Crystal; Space group; Case; Functional; Remark; Result
Pt4SSe4Te3; Cm; neutral S-on-Pt antisite (next to 5 Se and 1 Te), 24-atom cell; rVV10; doubtful: it relaxed to a cell whose proportions differ from the given one's by over 8%; density of states N(E) averaged over approximately EF ± 0.4 eV 0.341 states/eV per atom
Ga2Ta5Si; No. 69; neutral Si vacancy (VSi), 32-atom cell; BLYP; -; density of states N(E) averaged over approximately EF ± 0.4 eV 0.574 states/eV per atom
Cu5Sc; No. 216; Sc-site Ta (TaSc), 1 in 4; AM05; -; density of states N(E) averaged over approximately EF ± 0.4 eV 0.500 states/eV per atom
MoNbV2Te8; No. 25; vanadium-site Sn (Sn_V) (site 1 of 2), 1 in 4; rVV10; -; "density of states N(E) averaged over approximately EF ± 0.4 eV 0.666 states/eV per atom; near-EF spin polarization 10.53 %; maximum site-projected spin moment 1.350 μB"
Al5GaNi6; No. 65; -; PBEsol; -; density of states N(E) averaged over approximately EF ± 0.4 eV 0.453 states/eV per atom
ZrTiIr2Co2Zn2; P-4m2; Na substituting for Zr, 1 in 4; r²SCAN; -; density of states N(E) averaged over approximately EF ± 0.4 eV 0.417 states/eV per atom
Sr3Ta2TiO9; P-3m1; neutral Ti-on-Sr antisite (site 2 of 2), 45-atom cell; PBEsol; -; density of states N(E) averaged over approximately EF ± 0.4 eV 0.267 states/eV per atom
ScTiNi4Al2; P4/mmm; In substituting for Al (14-fold site), 1 in 8; PBEsol; -; density of states N(E) averaged over approximately EF ± 0.4 eV 0.668 states/eV per atom
Rh5Mo3; No. 38; neutral Rh vacancy (VRh) (site 1 of 3), 32-atom cell; r²SCAN+rVV10; -; density of states N(E) averaged over approximately EF ± 0.4 eV 0.794 states/eV per atom
CaY3Ag4; P4/mmm; neutral C interstitial, 32-atom cell; r²SCAN+SOC; -; density of states N(E) averaged over approximately EF ± 0.4 eV 0.632 states/eV per atom
Zr5Sb3; No. 193; neutral Sb self-interstitial (Sb_i), 48-atom cell; AM05; -; density of states N(E) averaged over approximately EF ± 0.4 eV 0.762 states/eV per atom
YCu6Ga6; C2/m; Hg substituting for Ga (site 3 of 3), 1 in 12; HSE06; -; density of states N(E) averaged over approximately EF ± 0.4 eV 0.215 states/eV per atom
InAg3Mg4; No. 123; In-site Tl (TlIn), 1 in 4; OFR2; -; density of states N(E) averaged over approximately EF ± 0.4 eV 0.274 states/eV per atom
Ti5ZrC6; No. 164; -; r²SCAN+rVV10; -; density of states N(E) averaged over approximately EF ± 0.4 eV 0.142 states/eV per atom
NbWSe2Te2; Cm; Bi substituting for Se (site 1 of 4), 25% Bi; rVV10; doubtful: the average over energy may be far from the value at the Fermi level itself, and can even change the other way; density of states N(E) averaged over approximately EF ± 0.4 eV 0.661 states/eV per atom
NbRb2Br4I2; No. 139; neutral Rb vacancy (VRb), 36-atom cell; r²SCAN+SOC; doubtful: a missing or small moment may come from starting with too little spin, or none; density of states N(E) averaged over approximately EF ± 0.4 eV 0.720 states/eV per atom